Computed values

formula, space group, method, high-frequency relative permittivity, lowest zone-center optical phonon frequency [cm^-1], highest zone-centre vibrational frequency including the LO shift [cm^-1]
CaAlB3O7, Cmme, r²SCAN, 3.00, 107, 1400
CuMg2AlS4, No. 31, r²SCAN, 4.71, 65, 480
Ga4V2O11, P21/c, r²SCAN, 3.80, -45, 1037
ZnTaNbO6, No. 18, HSE06, 4.49, 58, 917